Calculated properties

| formula | space group | system | theory | remark | result |
|---|---|---|---|---|---|
| Ni6CoMn | P4/mmm | +1.6% biaxial strain parallel to (001), zero out-of-plane strain | SevenNet-0 (machine-learned potential) | - | strain-induced change in total energy 6.677 meV atom⁻¹; mean in-plane stress σ∥ (positive = tensile) 5.856 GPa |
| Ti2HfSr3O9 | P4/mmm | +1.6% biaxial strain parallel to (110), zero out-of-plane strain | MACE-MPA-0+D3(BJ) (machine-learned potential) | - | strain-induced change in total energy 8.203 meV atom⁻¹; mean in-plane stress σ∥ (positive = tensile) 6.207 GPa |
| orthorhombic tridymite (silicon(IV) oxide) | C2221 | uniaxial [001] strain of +1% | MACE-MPA-0 (machine-learned potential) | - | strain-induced change in total energy 0.359 meV atom⁻¹; applied uniaxial stress (σ > 0 for tension) 0.688 GPa |
| ZrTiS4 | P3m1 | uniaxially strained by +1.5% along [11-20], zero transverse strain | PBE+D3(BJ) | - | strain-induced change in total energy 1.749 meV atom⁻¹; applied uniaxial stress (σ > 0 for tension) 2.002 GPa |
| Ni6PtFe | Pmm2 | biaxial ε∥ = -0.5%, (001) plane | MACE-MPA-0 (machine-learned potential) | - | strain-induced change in total energy 0.640 meV atom⁻¹; mean in-plane stress σ∥ (positive = tensile) -1.762 GPa |
| Al4Ga4NP7 | Cm | [001]–[010] shear strain: +1.2% | GFN1-xTB (tight binding) | - | strain-induced change in total energy 0.364 meV atom⁻¹; τ 0.474 GPa |
| B3Al2Sb5 | I-4m2 | biaxial ε∥ = -1%, (001) plane | DFT-PBE | - | strain-induced change in total energy 1.931 meV atom⁻¹; mean in-plane stress σ∥ (positive = tensile) -1.365 GPa |
| AgNa3O | Pm-3m | biaxial ε∥ = -1.6%, (001) plane | DFT-PBEsol | - | strain-induced change in total energy 2.437 meV atom⁻¹; mean in-plane stress σ∥ (positive = tensile) -1.134 GPa |
| SnSi11 | C222 | biaxial ε∥ = +0.8%, (001) plane | DFT-r2SCAN | doubtful | strain-induced change in total energy 1.473 meV atom⁻¹ |
| Ni3Pd2CoFe2 | C2/m | biaxial ε∥ = +1.6%, (010) plane | EAM (force field) | - | strain-induced change in total energy 4.785 meV atom⁻¹; mean in-plane stress σ∥ (positive = tensile) 3.823 GPa |
| AlGa3InP5 | R3m | biaxial ε∥ = +0.75%, (0001) plane | GFN1-xTB (tight binding) | - | strain-induced change in total energy 1.152 meV atom⁻¹; mean in-plane stress σ∥ (positive = tensile) 1.061 GPa |
| HfZr3O8 | P-4m2 | +3.6% uniaxial strain along [001] | PET-OMat-S (machine-learned potential) | - | strain-induced change in total energy 10.01 meV atom⁻¹; applied uniaxial stress (σ > 0 for tension) 7.241 GPa |
| layered perovskite strontium pyroniobate | Cmc21 | -1.5% biaxial strain parallel to (100), zero out-of-plane strain | DFT-r2SCAN | - | strain-induced change in total energy 4.897 meV atom⁻¹; mean in-plane stress σ∥ (positive = tensile) -3.463 GPa |
| TiV2WN4 | Pmm2 | -1.6% biaxial strain in the (001) plane | GFN1-xTB (tight binding) | - | strain-induced change in total energy 8.357 meV atom⁻¹; mean in-plane stress σ∥ (positive = tensile) -11.04 GPa |
| Mo3P (trimolybdenum phosphide) | I-42m | biaxial ε∥ = -1.2%, (001) plane | PET-OMat-S (machine-learned potential) | - | strain-induced change in total energy 4.793 meV atom⁻¹; mean in-plane stress σ∥ (positive = tensile) -4.436 GPa |
| Ga2PAs | Cm | uniaxially strained by +3% along [100], zero transverse strain | DFT-PBEsol | - | strain-induced change in total energy 8.056 meV atom⁻¹; applied uniaxial stress (σ > 0 for tension) 4.136 GPa |
| ZnSiN2 (zinc silicon nitride) | R3m | biaxial ε∥ = -3%, (0001) plane | DFT-PBE | - | strain-induced change in total energy 24.86 meV atom⁻¹; mean in-plane stress σ∥ (positive = tensile) -12.70 GPa |
| Sb2AsPO10 | C2 | uniaxial [001] strain of -0.75% | PET-OMAD-S (machine-learned potential) | - | strain-induced change in total energy 0.490 meV atom⁻¹; applied uniaxial stress (σ > 0 for tension) -1.608 GPa |
| 2H-plumbous iodide | - | biaxial ε∥ = -0.75%, (0001) plane | PET-OMat-S+D3(BJ) (machine-learned potential) | - | strain-induced change in total energy 0.366 meV atom⁻¹; mean in-plane stress σ∥ (positive = tensile) -0.190 GPa |
| TaNbN2 | C2/m | +1.5% biaxial strain in the (001) plane | MACE-MPA-0 (machine-learned potential) | - | strain-induced change in total energy 9.200 meV atom⁻¹; mean in-plane stress σ∥ (positive = tensile) 8.906 GPa |
| Al7CoTi4 | Imm2 | biaxial ε∥ = -4.5%, (001) plane | EAM (force field) | - | strain-induced change in total energy 23.75 meV atom⁻¹; mean in-plane stress σ∥ (positive = tensile) -5.438 GPa |
| AlHf3N | Cmcm | biaxial ε∥ = +1.5%, (001) plane | PET-OMat-S (machine-learned potential) | - | strain-induced change in total energy 6.590 meV atom⁻¹; mean in-plane stress σ∥ (positive = tensile) 3.938 GPa |
| GaN (gallium mononitride) | - | [0001]–[11-20] shear strain: +5.4% | GFN1-xTB (tight binding) | - | strain-induced change in total energy 4.966 meV atom⁻¹; τ 2.264 GPa |
| Zr2SrBaO6 | P4/mmm | biaxial ε∥ = -3%, (001) plane | SevenNet-0 (machine-learned potential) | - | strain-induced change in total energy 31.38 meV atom⁻¹; mean in-plane stress σ∥ (positive = tensile) -11.78 GPa |
| Mo3W4 | C2/m | uniaxial [001] strain of +0.75% | EAM (force field) | - | strain-induced change in total energy 1.022 meV atom⁻¹; applied uniaxial stress (σ > 0 for tension) 2.739 GPa |
| Ge3Si3N8 | Imm2 | +3% biaxial strain parallel to (001), zero out-of-plane strain | DFT-r2SCAN | doubtful | strain-induced change in total energy 31.08 meV atom⁻¹ |
| GeSi3 | P-4m2 | +1.5% biaxial strain in the (100) plane | DFT-PBE | - | strain-induced change in total energy 5.476 meV atom⁻¹; mean in-plane stress σ∥ (positive = tensile) 2.710 GPa |
| AlGaIn2O6 | Cm | +3% biaxial strain parallel to (001), zero out-of-plane strain | SevenNet-0 (machine-learned potential) | - | strain-induced change in total energy 18.31 meV atom⁻¹; mean in-plane stress σ∥ (positive = tensile) 7.693 GPa |
| AlIn5P6 | P-4m2 | uniaxially strained by +2.4% along [001], zero transverse strain | GFN1-xTB (tight binding) | - | strain-induced change in total energy 4.019 meV atom⁻¹; applied uniaxial stress (σ > 0 for tension) 2.074 GPa |
| cubic strontium titanium trioxide | - | uniaxial [111] strain of +1.5% | rev-vdW-DF2 | - | strain-induced change in total energy 2.383 meV atom⁻¹; applied uniaxial stress (σ > 0 for tension) 4.184 GPa |
| Cs6OBr4 | R-3c | -2.25% biaxial strain in the (10-10) plane, other dimensions held | PET-OMAD-S (machine-learned potential) | - | strain-induced change in total energy 4.121 meV atom⁻¹; mean in-plane stress σ∥ (positive = tensile) -0.745 GPa |
| SnIn5 | C2/m | biaxial ε∥ = +0.75%, (010) plane | PET-OMat-S (machine-learned potential) | - | strain-induced change in total energy 0.594 meV atom⁻¹; mean in-plane stress σ∥ (positive = tensile) 0.438 GPa |